Calculations on NaLiTiTeO6 (R3) with r²SCAN yield a cell volume per atom of 11.6 Å^3/atom.
With TASK, we obtain for tetragonal Ba5Se4Te (I4/m) (remark: doubtful) a me* of 0.42 mₑ.
Calculations on orthorhombic Ge2Si11C (Imm2) (biaxially strained by +1.6% in the (100) plane) with MACE-MPA-0 (machine-learned potential) yield a strain-induced change in total energy of 5.250 meV per atom and an average in-plane stress (tensile positive) of 2.700 GPa.
With BEEF-vdW, we obtain for Ti3Ni3PtSb4 (Cm) (on the lattice of Ti3Ni3PtBi4) a calculated smallest valence-to-conduction band gap at the same k-point of 0.810 eV.
With HSE06, we obtain for tetragonal AuInS2 (P42/m) (biaxially strained by +0.5% in the (001) plane) a me* of 1.18 mₑ.
With r²SCAN, we obtain for triclinic Na2Ba2UO2S4 (P-1) (biaxially strained by +1.5% in the (001) plane) a calculated E_gap of 1.46 eV.
With r²SCAN, we obtain for orthorhombic AlLu2TaO7 (Cmcm) a ρ_calc of 8.314 g/cm^3, a mean distance to the closest neighbouring atom of 2.036 angstrom, a cell length a of 7.500 angstrom, a b of 10.26 angstrom, a c-axis lattice parameter of 6.956 angstrom and an avg. NN distance at the Al site (8 neighbors) of 2.387 angstrom.
With LDA, we obtain for rhombohedral Zr4N3 (R3m) (biaxially strained by +1.6% in the (0001) plane, cell otherwise fixed) a strain-induced change in total energy of 11.04 meV per atom and an average in-plane stress (tensile positive) of 7.718 GPa.